DFT results

Q: What does PBEsol give for CaC₂ (calcium carbide) (space group P1̄, No. 2) (initialized in form 1 of P1̄)?
A: The energy relative to the I4/mmm structure is -0.63 meV/atom.